compound; symmetry; case; theory; remark; result
L12 FePd3; -; -; SevenNet-0 (machine-learned potential); -; volume per atom 14.8 Å³/atom
tetragonal ordered Ga0.25Al0.75As; P-4m2; -; PET-OMAD-S (machine-learned potential); without LO-TO splitting; maximum zone-center phonon frequency (no LO-TO splitting) 380 cm⁻¹
monoclinic MgCd2CoO4 (magnesium cadmium cobalt oxide); Cm; -; MACE-MPA-0 (machine-learned potential); -; volume per atom 14.5 Å³/atom
rhombohedral CaPdBr6 (calcium palladium bromide); R-3; -; RPBE; doubtful; hole effective mass (harmonic mean over directions) 3.384 m_e
monoclinic ordered Si0.5Ge2.5N4; Pm; under biaxial strain of +1.5% in the (001) plane, other dimensions fixed; DFT-PBEsol; -; "strain energy 7.366 meV/atom; mean biaxial stress (tension positive) 6.595 GPa"
orthorhombic BaO6SrTiZr; Pmmm; [010] axis strained by -2.4%, remaining dimensions unchanged; DFT-PBE; -; "strain energy 7.834 meV/atom; uniaxial stress (tension positive) -7.418 GPa"
HfMoN2; Pmm2; on the lattice of WMoN2; DFT-PBEsol; -; density of states within about 0.2 eV of the Fermi energy 0.073 states/eV per atom
tetragonal NaLaHf2O6 (sodium lanthanum hafnium oxide); P4/mmm; -; DFT-r2SCAN; -; volume per atom 13.5 Å³/atom